Task: estimate the LAK on r2SCAN geometries result for an O atom (bonded to 3 Ga; 3.13 Å from the defect) at an O vacancy (charge 0; the missing O was bonded to 1 In, 2 Ga and 1 Zn; nearest metals In at 1.6 Å, Ga at 1.7 Å, Ga at 2.3 Å, Zn at 2.8 Å and Ga at 3.4 Å) in amorphous phase of In-Ga-Zn-O with 2:3:1 cation stoichiometry (remark: such values missed their lab check; a learned potential made the glass).
Answer: ¹⁷O C_Q 5.85 MHz

Task: estimate the LAK on r2SCAN geometries result for an O atom (bonded to 2 Ga and 1 Zn; 2.86 Å from the defect) at an O vacancy with one H 3.2 Å away (charge -1; as H on metal; the missing O was bonded to 1 In, 1 Ga and 2 Zn; the metals nearest to the vacant site are Ga at 1.5 Å, In at 1.9 Å, Zn at 2.2 Å, In at 3.0 Å and In at 3.6 Å) in amorphous In-Ga-Zn oxide (In:Ga:Zn = 2:1:2) (remark: such values missed their lab check; a learned potential made the glass; metals trap two of the electrons, and in HSE06 such forms are almost never as stable as charge +1).
Answer: ¹⁷O C_Q 4.95 MHz

Task: estimate the LAK on r2SCAN geometries result for an O atom (bonded to 1 In and 2 Ga; 2.70 Å from the defect) at interstitial H (charge -1; as H on metal; nearest metals Ga at 1.5 Å, In at 2.5 Å, Ga at 2.6 Å, Ga at 3.1 Å and In at 3.4 Å) in amorphous InGaO_x (In/Ga = 2/1) (remark: such values missed their lab check; a learned potential made the glass; usually not the lowest form at this charge; includes a lasting rearrangement of the glass).
Answer: ¹⁷O C_Q 5.97 MHz

Q: What does r2SCAN with semicore states give for an O atom (bonded to 2 In, 1 Ga and 1 Zn at 1.84 to 2.20 Å) in amorphous In-Ga-Zn oxide (In:Ga:Zn = 3:2:1) (defect-free, quenched sample 5) (remark: such values missed their lab check; a learned potential made the glass)?
A: The ¹⁷O C_Q is 2.32 MHz.

Q: What does LAK on r2SCAN geometries give for an O atom (bonded to 2 Ga and 1 Zn; 3.07 Å from the defect) at an O vacancy (charge 0; the missing O was bonded to 2 Ga and 1 Zn; nearest metals Ga at 1.6 Å, Ga at 1.7 Å, Zn at 2.6 Å, Ga at 3.0 Å and Ga at 3.3 Å) in amorphous GaZnO_x (Ga/Zn = 5/1) (remark: such values missed their lab check; a learned potential made the glass)?
A: The ¹⁷O C_Q is 5.94 MHz.

Q: What does HSE06 on r2SCAN geometries give for an O atom (bonded to 2 In and 1 Ga; to 3 In and 1 Ga without the defect; 3.02 Å from the defect) at an O vacancy holding one H (charge +1; as H on metal; the missing O was bonded to 4 In; nearest metals In at 1.9 Å, In at 2.3 Å, In at 2.6 Å, In at 2.8 Å and In at 3.3 Å) in amorphous InGaO_x (In/Ga = 3/1) (remark: such values missed their lab check; a learned potential made the glass)?
A: The ¹⁷O C_Q is -4.26 MHz.

Task: estimate the r²SCAN result for an O atom (bonded to 1 In and 3 Zn; 3.09 Å from the defect) at an O vacancy holding two H (charge 0; as two H on metals; the missing O was bonded to 2 In and 2 Zn; nearest metals Zn at 1.9 Å, In at 2.4 Å, Zn at 2.6 Å, In at 2.8 Å and Zn at 3.0 Å) in amorphous InZnO_x (In/Zn = 1/2) (remark: such values missed their lab check; a learned potential made the glass).
Answer: ¹⁷O C_Q -1.15 MHz and EFG tensor asymmetry 0.70

Task: estimate the r2SCAN with semicore states result for an O atom (bonded to 4 In at 2.13 to 2.31 Å) in amorphous In-Zn oxide (In:Zn = 5:1) (defect-free, quenched sample 5) (remark: such values missed their lab check; a learned potential made the glass).
Answer: ¹⁷O C_Q 3.50 MHz

Q: What does r²SCAN give for an O atom (bonded to 3 In and 1 Zn; to 2 In and 1 Zn without the defect; 3.73 Å from the defect) at an O vacancy holding one H (charge +1; as H on metal; the missing O was bonded to 1 In and 3 Zn; nearest metals Zn at 2.0 Å, In at 2.2 Å, Zn at 2.3 Å, In at 3.0 Å and Zn at 3.1 Å) in amorphous In-Zn oxide (In:Zn = 1:1) (remark: such values missed their lab check; a learned potential made the glass; includes a lasting rearrangement of the glass)?
A: The ¹⁷O C_Q is 3.09 MHz and the EFG tensor asymmetry is 0.16.

Q: What does LAK on r2SCAN geometries give for an O atom (bonded to 2 In and 1 Ga at 1.86 to 2.19 Å) in amorphous InGaO_x (In/Ga = 1/1) (sample 6, generated by quenching, no defect introduced) (remark: such values missed their lab check; a learned potential made the glass)?
A: The ¹⁷O C_Q is 3.62 MHz.

Task: estimate the LAK on r2SCAN geometries result for an O atom (bonded to 3 Ga at 1.83 to 1.99 Å) in amorphous phase of In-Ga-Zn-O with 1:2:1 cation stoichiometry (sample 6, generated by quenching, no defect introduced) (remark: such values missed their lab check; a learned potential made the glass).
Answer: ¹⁷O C_Q 5.35 MHz

Q: What does r²SCAN give for an O atom (bonded to 3 In and 1 Zn; 3.84 Å from the defect) at interstitial H (charge +1; as a hydroxyl; nearest metals Zn at 2.4 Å, Zn at 2.5 Å, Zn at 2.5 Å, In at 2.6 Å and In at 2.7 Å) in amorphous phase of In-Ga-Zn-O with 5:1:3 cation stoichiometry (remark: such values missed their lab check; a learned potential made the glass; the structure isn't a minimum in HSE06; includes a lasting rearrangement of the glass)?
A: The ¹⁷O C_Q is -2.69 MHz and the EFG tensor asymmetry is 0.67.

Task: estimate the LAK on r2SCAN geometries result for an O atom (bonded to 1 In and 3 Zn; 3.42 Å from the defect) at an O vacancy (charge +2; the missing O was bonded to 4 Zn; nearest metals Zn at 2.3 Å, Zn at 2.4 Å, Zn at 2.4 Å, Zn at 3.3 Å and Zn at 3.4 Å) in amorphous form of InGaZnO4 (remark: such values missed their lab check; a learned potential made the glass).
Answer: ¹⁷O C_Q 3.51 MHz

Task: estimate the r2SCAN with semicore states result for an O atom (bonded to 3 Ga at 1.83 to 1.94 Å) in amorphous InGaO_x (In/Ga = 1/5) (sample 6, generated by quenching, no defect introduced) (remark: such values missed their lab check; a learned potential made the glass).
Answer: ¹⁷O C_Q 5.65 MHz

Task: estimate the r2SCAN with semicore states result for an O atom (bonded to 1 Ga and 2 Zn at 1.81 to 1.95 Å) in amorphous GaZnO_x (Ga/Zn = 1/1) (sample 4, generated by quenching, no defect introduced) (remark: such values missed their lab check; a learned potential made the glass).
Answer: ¹⁷O C_Q 4.87 MHz

Q: What does r2SCAN with semicore states give for an O atom (bonded to 1 In and 2 Ga at 1.86 to 2.08 Å) in amorphous InGaO_x (In/Ga = 1/2) (sample 5, generated by quenching, no defect introduced) (remark: such values missed their lab check; a learned potential made the glass)?
A: The ¹⁷O C_Q is 3.68 MHz.